DFT results

In2GaSb3 [P3m1], +2% isotropic strain within the (0001) plane; DFT-PBEsol; strain energy 6.966 meV per atom; direction-averaged in-plane stress σip (positive for tension) 1.699 GPa
Ga3Al3AsP5 [P1], pressurized to 1 GPa; SevenNet-l3i5 (machine-learned potential); cell volume per atom 21.0 Å^3/atom